Calculated properties

With PBE, we obtain for the Ca4CTeI2 (010) surface in No. 12 (4.2 Å film) an electron affinity (EA) of 2.27 eV.
Calculations on the CuPt-ordered AlInP2 (11-20) surface (6.1 Å film) with PBE yield an electron affinity (EA) of 4.78 eV.
With PBE, we obtain for the Ge (001) surface in No. 63 (13.2 Å film, hydrogen-capped) (remark: doubtful: the k-points may have missed a band edge, or a crossing of bands) an electron affinity (EA) of 3.56 eV.
With LDA, we obtain for the AlIn2PAs2 (010) surface in No. 8 (6.2 Å film) an electron affinity (EA) of 4.98 eV.